compound  symmetry  system  lab value  theory  remark  result
Na3Fr2BrCl4  Cm, monoclinic  -  -  DFT-PBEsol  -  electron effective mass 0.35 electron masses
B3 aluminum arsenide  -  (110) in-plane biaxial strain of +0.75%  unstrained AlAs (zincblende, F-43m): thermal conductivity 0.8 W/(cm K)  DFT-PBEsol  -  lowest optical phonon at the zone centre (negative if imaginary) 348.4 cm⁻¹; mean lattice thermal conductivity at 300 K 70.94 W/(m K); mean lattice thermal conductivity at 300 K with a single isotope of each element 70.94 W/(m K)
rock-salt tin telluride  -  (111) in-plane biaxial strain of -1%  unstrained SnTe (rock-salt, Fm-3m): band gap 0.3 eV (0 K, direct)  DFT (LDA)  -  calculated band gap 0.00 eV
ZnAuLa  P-6m2, hexagonal  -  -  PET-OMat-S (machine-learned potential)  without LO-TO splitting  highest zone-center phonon 156 cm⁻¹